Computed values

third intermediate in the aqueous cleavage of the In-As bond of In(OH)2(H2O)-AsH2 (a cluster model of InAs) by water (helped by NH3), 3 further explicit waters, etchant at 1 mol/L, a path on which the metal first binds the new group; at this point: with the bond whole and no new group other than water on the metal / ωB97M-V/SMD//B3LYP-D4 / Wiberg index of the scissile In–As bond to the leaving group 0.30 / IAO atomic charge at the In centre 1.49 e / leaving-arsenic IAO charge 0.22 e
1st TS of In-As scission in InAs wet etching (etchant HF, water solvent, cluster model InCl2(H2O)-AsH2), 3 further explicit waters, etchant at 1 mol/L, a path on which the metal first binds the new group; at this point: In-F forms and H transfer / ωB97M-V/SMD//B3LYP-D4 / Wiberg index of the scissile In–As bond to the leaving group 0.96 / IAO atomic charge at the In centre 1.04 e / leaving-arsenic IAO charge -0.12 e / forming-bond In–F Wiberg index 0.15
the first intermediate in the aqueous cleavage of the In-As bond of In(OH)2(H2O)-AsH2 (a cluster model of InAs) by HCl, 3 further explicit waters, etchant at 1 mol/L, its parts already together, a path on which the metal first binds the new group; at this point: with the bond whole and a new group other than water on the metal / ωB97M-V/SMD//B3LYP-D4 / Wiberg index of the scissile In–As bond to the leaving group 0.97 / IAO atomic charge at the In centre 1.17 e / leaving-arsenic IAO charge -0.13 e / In-Cl Wiberg bond order (new bond) 0.67
aqueous In(OH)2(H2O)-AsH2, before any attack on the bond shown by the dash / ωB97M-V/SMD//B3LYP-D4 / Wiberg index of the scissile In–As bond to the leaving group 0.94 / IAO atomic charge at the In centre 1.33 e / leaving-arsenic IAO charge -0.16 e / E(HOMO) -8.872 eV / energy of the lowest unoccupied molecular orbital (which may be diffuse) 0.272 eV
intermediate in the aqueous cleavage of the In-As bond of InCl2(H2O)-AsH2 (a cluster model of InAs) by acid hydrolysis with H3O⁺, 3 further explicit waters, etchant at 1 mol/L, hydrolysis; at this point: with the bond whole and no new group other than water on the metal / ωB97M-V/SMD//B3LYP-D4 / Wiberg index of the scissile In–As bond to the leaving group 0.56 / IAO atomic charge at the In centre 1.21 e / leaving-arsenic IAO charge 0.32 e